Formula  Space group  Method  Critical temperature Tc (Coulomb pseudopotential μ* = 0.10) [K]  Critical temperature Tc (Coulomb pseudopotential μ* = 0.16) [K]
Sc3CuO  Cmcm  r2SCAN  2.8  0.86